First-principles data

TiRh2Al5 (space group Cm, No. 8); optB88-vdW; density of states within about 0.2 eV of the Fermi level: 0.526 states/eV per atom